First-principles data

rutile MgF$_2$ in P4$_2$/mnm, no. 136, Mn at the Mg position
functional: DD-RSH-CAM
remark: this method missed its lab check on levels
E$_{ZPL}$ (electron capture, initial charge +1): 8.12 eV
reorganization energy for electron capture by the q = +1 defect: 2.77 eV
mean phonon energy of the q → q − 1 electron-capture transition with q = +1: 71 meV
lower bound on the electron–phonon coupling strength (Huang–Rhys S) for electron capture at defect charge +1: 39.2
classical energy barrier to non-radiative electron capture by the defect in charge state +1: 2.58 eV
free-to-bound emission peak (radiative electron capture, initial q = +1): 5.35 eV

B$_4$C in Cm, no. 8, K at an interstitial site
functional: r²SCAN with HSE06 band edges
remark: a lower state may be missing; the carriers may be the host's own
zero-phonon line energy E$_{ZPL}$ for capture of a hole by the defect with charge 0: 2.60 eV
E$_{rel}$ (h⁺ capture at q = 0): 0.34 eV
mean phonon energy ħω for hole capture at q = 0: 75 meV
lower bound on the Huang–Rhys factor S for hole capture in charge state 0: 4.5
classical hole capture barrier (q = 0): 3.77 eV
PL FWHM (300 K, hole capture, initial charge 0): 0.40 eV

InAlP$_2$ in P-4m2, no. 115, Mo at an interstitial site
functional: r²SCAN with HSE06 band edges
remark: a lower state may be missing
zero-phonon line energy E$_{ZPL}$ for capture of a hole by the defect with charge 0: 1.16 eV
E$_{rel}$ (h⁺ capture at q = 0): 0.17 eV
mean phonon energy ħω for hole capture at q = 0: 29 meV
lower bound on the Huang–Rhys factor S for hole capture in charge state 0: 6.1
classical hole capture barrier (q = 0): 1.39 eV
PL FWHM (300 K, hole capture, initial charge 0): 0.23 eV

Zn2SnO4 in P4122, Ni on Zn's site, on the 4a site with 6 O neighbours at a mean 2.13 Å
functional: HSE06 hybrid DFT
remark: this method missed its lab check on levels
E$_{ZPL}$ (electron capture, initial charge +1): 2.34 eV
reorganization energy for electron capture by the q = +1 defect: 1.24 eV
mean phonon energy of the q → q − 1 electron-capture transition with q = +1: 68 meV
lower bound on the electron–phonon coupling strength (Huang–Rhys S) for electron capture at defect charge +1: 18.3
classical energy barrier to non-radiative electron capture by the defect in charge state +1: 0.24 eV
free-to-bound emission peak (radiative electron capture, initial q = +1): 1.09 eV

Mg$_3$CdTe$_4$ in P-43m, no. 215, vanadium at the Cd position, an ordered alloy
functional: DD-RSH-CAM
remark: this method missed its lab check on levels
E$_{ZPL}$ (electron capture, initial charge +1): 2.60 eV
reorganization energy for electron capture by the q = +1 defect: 0.40 eV
mean phonon energy of the q → q − 1 electron-capture transition with q = +1: 24 meV
lower bound on the electron–phonon coupling strength (Huang–Rhys S) for electron capture at defect charge +1: 16.8
classical energy barrier to non-radiative electron capture by the defect in charge state +1: 3.02 eV
free-to-bound emission peak (radiative electron capture, initial q = +1): 2.20 eV

argutite (GeO$_2$), Bi at the Ge position
functional: HSE06 hybrid DFT
remark: a charge may not be stable; this method missed its lab check on levels
zero-phonon line energy E$_{ZPL}$ for capture of a hole by the defect with charge 0: 2.80 eV
E$_{rel}$ (h⁺ capture at q = 0): 1.08 eV
mean phonon energy ħω for hole capture at q = 0: 85 meV
lower bound on the Huang–Rhys factor S for hole capture in charge state 0: 12.7
classical hole capture barrier (q = 0): 0.69 eV
luminescence peak if a centre of charge 0 captures a hole radiatively: 1.73 eV

rhombohedral LaAlO$_3$ in R-3c, no. 167, Pd at the La position
functional: r²SCAN with HSE06 band edges
E$_{ZPL}$ (electron capture, initial charge -1): 2.75 eV
reorganization energy for electron capture by the q = -1 defect: 1.26 eV
mean phonon energy of the q → q − 1 electron-capture transition with q = -1: 56 meV
classical energy barrier to non-radiative electron capture by the defect in charge state -1: 0.44 eV
PL FWHM (300 K, electron capture, initial charge -1): 0.70 eV

2H-MoS$_2$, Ce at the Mo position
functional: DD-RSH-CAM
remark: not checked against measurements
zero-phonon line energy E$_{ZPL}$ for capture of a hole by the defect with charge -2: 0.69 eV
E$_{rel}$ (h⁺ capture at q = -2): 0.03 eV
luminescence peak if a centre of charge -2 captures a hole radiatively: 0.67 eV
PL FWHM (300 K, hole capture, initial charge -2): 0.08 eV

In$_3$AlAs$_4$ in P-43m, no. 215, Re at the In position, an ordered alloy
functional: DD-RSH-CAM
E$_{ZPL}$ (electron capture, initial charge +1): 0.59 eV
reorganization energy for electron capture by the q = +1 defect: 0.09 eV
free-to-bound emission peak (radiative electron capture, initial q = +1): 0.50 eV
PL FWHM (300 K, electron capture, initial charge +1): 0.16 eV

ZrSiO4 in I41/amd, Cr on Zr's site
functional: r²SCAN with HSE06 band edges
remark: this method missed its lab check on levels
E$_{ZPL}$ (electron capture, initial charge 0): 4.57 eV
reorganization energy for electron capture by the q = 0 defect: 1.31 eV
mean phonon energy of the q → q − 1 electron-capture transition with q = 0: 67 meV
lower bound on the electron–phonon coupling strength (Huang–Rhys S) for electron capture at defect charge 0: 19.4
classical energy barrier to non-radiative electron capture by the defect in charge state 0: 2.03 eV
PL FWHM (300 K, electron capture, initial charge 0): 0.75 eV

rhombohedral Bi2Te3 in R-3m, W on Bi's site
functional: HSE06 hybrid DFT
remark: this method missed its lab check on levels
E$_{ZPL}$ (electron capture, initial charge +1): 0.69 eV
reorganization energy for electron capture by the q = +1 defect: 0.11 eV
free-to-bound emission peak (radiative electron capture, initial q = +1): 0.58 eV
PL FWHM (300 K, electron capture, initial charge +1): 0.18 eV

Ga$_7$AlAs$_8$ in F-43m, no. 216, W at the Al position, an ordered alloy
functional: HSE06 hybrid DFT
zero-phonon line energy E$_{ZPL}$ for capture of a hole by the defect with charge 0: 0.96 eV
E$_{rel}$ (h⁺ capture at q = 0): 0.08 eV
luminescence peak if a centre of charge 0 captures a hole radiatively: 0.88 eV
PL FWHM (300 K, hole capture, initial charge 0): 0.15 eV

MgZn$_7$Se$_8$ in F-43m, no. 216, Rh at the Zn position, an ordered alloy, on the 4b site with 4 Se neighbours at a mean 2.47 Å
functional: HSE06 hybrid DFT
zero-phonon line energy E$_{ZPL}$ for capture of a hole by the defect with charge -1: 2.03 eV
E$_{rel}$ (h⁺ capture at q = -1): 0.27 eV
mean phonon energy ħω for hole capture at q = -1: 20 meV
lower bound on the Huang–Rhys factor S for hole capture in charge state -1: 13.4
classical hole capture barrier (q = -1): 2.85 eV
luminescence peak if a centre of charge -1 captures a hole radiatively: 1.76 eV

MgZn$_3$Se$_4$ in P-43m, no. 215, Mo at an interstitial site, an ordered alloy
functional: DD-RSH-CAM
remark: a lower state may be missing; this method missed its lab check on levels
zero-phonon line energy E$_{ZPL}$ for capture of a hole by the defect with charge +1: 1.96 eV
E$_{rel}$ (h⁺ capture at q = +1): 0.33 eV
mean phonon energy ħω for hole capture at q = +1: 26 meV
lower bound on the Huang–Rhys factor S for hole capture in charge state +1: 13.0
classical hole capture barrier (q = +1): 2.02 eV
luminescence peak if a centre of charge +1 captures a hole radiatively: 1.63 eV

GaAl3P4 in P-43m, Pd on Al's site, an ordered alloy
functional: DD-RSH-CAM
E$_{ZPL}$ (electron capture, initial charge 0): 1.33 eV
reorganization energy for electron capture by the q = 0 defect: 0.21 eV
mean phonon energy of the q → q − 1 electron-capture transition with q = 0: 36 meV
lower bound on the electron–phonon coupling strength (Huang–Rhys S) for electron capture at defect charge 0: 5.8
classical energy barrier to non-radiative electron capture by the defect in charge state 0: 1.51 eV
free-to-bound emission peak (radiative electron capture, initial q = 0): 1.12 eV

Al$_2$SbAs in P-4m2, no. 115, Sn at the As position, an ordered alloy
functional: HSE06 hybrid DFT
remark: not checked against measurements
E$_{ZPL}$ (electron capture, initial charge 0): 1.01 eV
reorganization energy for electron capture by the q = 0 defect: 0.24 eV
mean phonon energy of the q → q − 1 electron-capture transition with q = 0: 33 meV
lower bound on the electron–phonon coupling strength (Huang–Rhys S) for electron capture at defect charge 0: 7.4
classical energy barrier to non-radiative electron capture by the defect in charge state 0: 0.60 eV
free-to-bound emission peak (radiative electron capture, initial q = 0): 0.77 eV